Calculated properties

PBEsol run on SiC (space group P3m1), Mo_Si (site 2 of 5), 1 out of 20 (remark: doubtful: the moment doesn't fit the electron count, so bands are partly filled on this k-mesh) finished: total spin magnetic moment of the cell = 0.875 Bohr magnetons, maximum spin magnetic moment on a single atom = 0.611 Bohr magnetons